Formula	Symmetry	Case	Functional	Remark	Result
monoclinic ZrO2	P21/c	N on O's site, on the O site with 3 Zr neighbours at a mean 2.09 Å, net spin 1 μB at charge 0 and 0 μB at charge -1, in a metastable form at charge -1	HISS	one charge is never the lowest (negative U)	ΔQ (0/-1) 2.23 amu^½ Å; maximum displacement of any atom between the q = 0 and q = -1 geometries 0.14 angstrom
monoclinic HfO2	P21/c	Sn on Hf's site next to interstitial H, net spin 0 μB at charge +1 and 1 μB at charge 0	DD-r2SCAN	one charge is never the lowest (negative U)	ΔQ (+1/0) 2.21 amu^½ Å; maximum displacement of any atom between the q = +1 and q = 0 geometries 0.18 angstrom
interstitial In near the interface of amorphous HfO2 on amorphous In3GaZn2O8	-	1.0 Å into the amorphous HfO2 from interface 1, bonded to 4 O at charge +3, bonded to 1 In + 3 O at charge +1	HSE06	one site in one model; includes a wider rearrangement of the stack; not converged with the cell's size; this method missed its lab check; includes rebonding	ΔQ (+3/+1) 18.3 amu^½ Å
BN	F-43m	Cr$_{\mathrm{B}}$, spin state with total moment 4 μB for defect charge -1 and 5 μB for defect charge -2	HSE06	-	ΔQ (-1/-2) 0.46 amu^½ Å; maximum displacement of any atom between the q = -1 and q = -2 geometries 0.05 angstrom
zinc-blende SiC	-	B$_{\mathrm{C}}$, spin state with total moment 2 μB for defect charge +1 and 1 μB for defect charge 0	r2SCAN	one charge would lose its carrier to a band	ΔQ (+1/0) 0.86 amu^½ Å; maximum displacement of any atom between the q = +1 and q = 0 geometries 0.08 angstrom
corundum (Al$_2$O$_3$)	-	Mo$_{\mathrm{i}}$, spin state with total moment 1 μB for defect charge +5 and 2 μB for defect charge +4	DD-r2SCAN	the same atoms are lower as another defect; an unsure charge correction	ΔQ (+5/+4) 1.02 amu^½ Å; maximum displacement of any atom between the q = +5 and q = +4 geometries 0.09 angstrom
Si	-	Se$_{\mathrm{Si}}$–Ni$_{\mathrm{i}}$ center, spin state with total moment 0 μB for defect charge +2 and 1 μB for defect charge +1	HSE06	-	ΔQ (+2/+1) 1.24 amu^½ Å; maximum displacement of any atom between the q = +2 and q = +1 geometries 0.14 angstrom
beta-Si3N4	P63/m	C on Si's site next to Ti on Si's site, net spin 1 μB at charge -1 and 0 μB at charge -2, in a metastable form at charge -2	HISS	it has rearranged away from the named sites	ΔQ (-1/-2) 5.39 amu^½ Å; maximum displacement of any atom between the q = -1 and q = -2 geometries 0.64 angstrom
β-Ga2O3	C2/m	C on O's site next to a vacancy of O, on the O site with 3 Ga neighbours at a mean 1.91 Å and the O site with 4 Ga neighbours at a mean 2.01 Å, net spin 0 μB at charge 0 and 1 μB at charge -1	DD-r2SCAN	one charge is never the lowest (negative U)	ΔQ (0/-1) 9.39 amu^½ Å; maximum displacement of any atom between the q = 0 and q = -1 geometries 1.06 angstrom
hexagonal La$_2$O$_3$	P-3m1	O$_{\mathrm{i}}$, spin magnetic moments of 0 and 1 μB in charge states 0 and -1, respectively, metastable in charge state -1	HSE06	one charge is never the lowest (negative U)	ΔQ (0/-1) 2.74 amu^½ Å; maximum displacement of any atom between the q = 0 and q = -1 geometries 0.10 angstrom
cubic Y$_2$O$_3$	Ia-3	V$_{\mathrm{Y}}$, Y site, CN = 6 (O), d$_{avg}$ = 2.28 Å, M = 1 μB (q = -2), 0 μB (q = -3)	DD-r2SCAN	one charge is never the lowest (negative U)	ΔQ (-2/-3) 2.74 amu^½ Å; maximum displacement of any atom between the q = -2 and q = -3 geometries 0.16 angstrom
cubic diamond (C)	-	C$_{\mathrm{i}}$, spin state with total moment 0 μB for defect charge 0 and 1 μB for defect charge -1	r2SCAN	the spin is unsure; may be a broken-symmetry spin state	ΔQ (0/-1) 0.23 amu^½ Å; maximum displacement of any atom between the q = 0 and q = -1 geometries 0.02 angstrom
InP	-	In$_{\mathrm{P}}$, spin state with total moment 2 μB for defect charge +2 and 3 μB for defect charge +1	HISS	the spin is unsure	ΔQ (+2/+1) 5.07 amu^½ Å; maximum displacement of any atom between the q = +2 and q = +1 geometries 0.33 angstrom
sinoite (Si$_2$N$_2$O)	-	Co$_{\mathrm{Si}}$, spin state with total moment 6 μB for defect charge +1 and 5 μB for defect charge 0	HSE06	-	ΔQ (+1/0) 1.54 amu^½ Å; maximum displacement of any atom between the q = +1 and q = 0 geometries 0.16 angstrom
GaN	-	Ta$_{\mathrm{i}}$, spin magnetic moments of 1 and 0 μB in charge states +4 and +3, respectively, metastable in charge state +4	DD-r2SCAN	the same atoms are lower as another defect; an unsure charge correction	ΔQ (+4/+3) 2.65 amu^½ Å; maximum displacement of any atom between the q = +4 and q = +3 geometries 0.15 angstrom
AlAs	-	O$_{\mathrm{As}}$, spin state with total moment 1 μB for defect charge 0 and 0 μB for defect charge -1	r2SCAN	-	ΔQ (0/-1) 6.83 amu^½ Å; maximum displacement of any atom between the q = 0 and q = -1 geometries 0.72 angstrom